DFT results

Crystal  Symmetry  Case  Theory  Remark  Calculated E_gap [eV]  measured
C3H7PO2  P-1  pressure: 3 GPa  rVV10  -  3.72  -
Co2Zr2HfSc2  P1  +1% [100] uniaxial strain  HSE  -  0.00  -
C5FeSe5  C2/c  -1% biaxial strain in the (100) plane  r2SCAN+rVV10  -  1.71  -
CdMg2CaSe4  Fmmm  -  HSE  -  2.00  -
InAlGa4Sc2O12  C2  -  DD-r2SCANH  -  5.56  -
NiIr  Pm-3m  -  HSE  -  0.00  -
BaSrCa4P2Bi2  I4mm  -  HSE  -  1.60  -
V2MnBaK2O8  P-3m1  under biaxial strain of -1% in the (11-20) plane  HSE12  -  4.38  -
Na2TaBiO6  R3  -  HSE  -  2.57  -
MgBe4Te5  I-4m2  in the unit cell of Be4CdTe5  HSE  -  2.74  -
Al4Ga2N5As  Cm  -  r²SCAN  -  0.00  -
Al7Ir2Ca  I4/mmm  -  rev-vdW-DF2  -  0.00  -
SnPb3S2Se2  Pmm2  +1% [100] uniaxial strain  HSE  -  0.39  -
InCs2F5  P4/mmm  under biaxial strain of +0.75% in the (001) plane  HSE  -  7.02  -
MnCuSrGe2  F222  chemically ordered, F222  HSEsol  not the ground state  0.00  -
Al3Ni2  P-3m1  in the unit cell of Rh2Al3  TM  -  0.00  -
L10 FeNi  -  applied [100]–[001] shear of +2.25%  DFT-LDA  -  0.00  -
PtB  I4/mmm  applied [110]–[001] shear of +5.4%  HSE  -  0.00  -
montroydite (HgO)  Pnma  +1.5% uniaxial strain along [100], other dimensions held  r2SCAN+D3(BJ)  -  1.32  unstrained HgO (montroydite, Pnma): band gap = 1.9 eV
WTeO6  P-3  -  evGW0@r2SCAN  -  3.16  -
Cs2InH5  P4/mmm  +2% uniaxial strain along [110]  DSH  -  3.75  -
ordered Ta0.5Nb0.5W3  Amm2  -  BEEF-vdW  -  0.00  -
Sn2InAlBa4Sb2  Pm  in the unit cell of Ba4AlInSn2As2  HSE  -  0.00  -
Ga2AsSb  Fdd2  I-42d order  HSE  -  1.00  GaAs0.5Sb0.5 (alloy, F-43m): band gap = 0.81 eV
BaZnSb2  P4/nmm  -  TM  -  0.00  -
CoSc2SiGe  C2/m  -  r2SCAN+rVV10  -  0.00  -
CsRbPb2Br6  P4/mmm  +2.4% shear strain between [110] and [001]  HSE  -  2.28  -
GdAgOS  P4/nmm  on the lattice of GdAgOSe  PBEsol+U+SOC  -  0.96  -
Mo2NbSe4Te2  P-6m2  -0.8% [11-20] uniaxial strain  HSE06+D3(BJ)  -  0.00  -
CuCa2PbSi2O8  P-3m1  in the unit cell of BaCa2CuSi2O8  GGA-PBEsol  -  0.00  -
Ti4ZrSe10  P-3m1  -  GFN1-xTB (tight binding)  -  0.00  -
C4F6  R-3m  (0001) in-plane biaxial strain of +3%, no out-of-plane cell relaxation  HSE06+D3  -  7.75  -